Simulation summary

According to HSE06//r2SCAN+rVV10, initially clean m-HfO2(001) with 2.8 HBr/nm² adsorbed (rearranged structure) (1.05 nm^2 surface supercell) has a change in vacuum level on surface modification, aligned to the potential in the slab interior of 0.22 eV.
According to rev-vdW-DF2//r2SCAN+rVV10, Si(110), with one H on each top Si atom, after adsorbing 4.8 HF per nm² (1.25 nm² cell) (remark: a rebuilt layer, which a real surface needn't reach; r2SCAN+rVV10 missed its lab check on level shifts) has a change in vacuum level on surface modification, aligned to the potential in the slab interior of 0.60 eV.